formula & symmetry & case & theory & remark & ballistic conductance per unit width for a Fermi level shift of -0.2 eV [G₀/nm] & ballistic conductance per unit width for a Fermi level shift of -0.1 eV [G₀/nm] & ballistic conductance per unit width for a Fermi level shift of +0.1 eV [G₀/nm] & ballistic conductance per unit width for a Fermi level shift of +0.2 eV [G₀/nm] \\
\hline
Cu & Fm-3m, no. 225 & free-standing (111) slab, 1.24 nm thick,, 6-atomic-layer slab, ordered N adsorption on the top side at a coverage of 9 × 10¹⁴ atoms/cm², conduction along [10-1] at 300 K & r2SCAN & not checked against measurements; the adsorbed layer is unstable against desorbing as molecules & 11.5 & 11.8 & 11.2 & 10.8 \\